formula	case	method	remark	EB(In 3d) − ⟨EB(In 3d, defect-free film)⟩ [eV]
a-InGaZnO4	In atom (with a share of the trapped electrons; neighbours O at 2.11, 2.13, 2.27 and 2.56 Å; nearest metal In at 2.94 Å; 3.6 Å from the defect) at interstitial H (charge -1; as a hydroxyl; nearest metals Zn at 2.2 Å, Ga at 2.2 Å, Ga at 2.6 Å, Zn at 2.8 Å and In at 3.1 Å)	HSE06 ΔSCF on r2SCAN geometries	not checked against measurements; a learned potential made the glass; metals trap two of the electrons, and in HSE06 such forms are almost never as stable as charge +1; includes a lasting rearrangement of the glass; without the cell's charged background, about 0.2 eV higher per unit of positive charge	-0.37
amorphous ternary oxide containing indium and zinc in a mole ratio of 1 to 3	In atom (with a share of the trapped electrons; neighbours O at 2.11, 2.14 and 2.15 Å; nearest metal Zn at 2.59 Å; 2.41 Å from the defect) at interstitial H (charge -1; as a hydroxyl; nearest metals In at 2.4 Å, Zn at 2.5 Å, Zn at 2.6 Å, Zn at 2.8 Å and Zn at 2.9 Å)	HSE06 ΔSCF on r2SCAN geometries	not checked against measurements; a learned potential made the glass; it may ionize in a larger cell; metals trap two of the electrons, and in HSE06 such forms are almost never as stable as charge +1; includes a lasting rearrangement of the glass; without the cell's charged background, about 0.2 eV higher per unit of positive charge	-0.61